DFT (PBE) gives MoSTe [R3m] a computed VBM–CBM gap of 0.34 eV. DFT (r2SCAN) predicts that trigonal ordered Hg0.25Cd0.75S0.75Se0.25 [P3m1] (remark: without LO-TO splitting) has a highest phonon wavenumber at q = 0 (without LO–TO splitting) of 287 cm-1.